{"formula": "(11-20)-oriented Si2CGe surface", "sg": "No. 160", "case": "5.3-Å-thick slab", "xc": "DFT (PBE)", "nearest-neighbor distance averaged over all atoms [Å]": 2.011, "slab thickness between the outermost nuclei [Å]": 4.566, "shortest nearest-neighbor distance [Å]": 1.809}